Calculated properties

Q: What does rev-vdW-DF2 give for AcOH/Pt(111) (clean surface) (undissociated, 0.94 molecules/nm²)?
A: The length of the shortest adsorbate-to-surface O-Pt bond is 2.19 Å.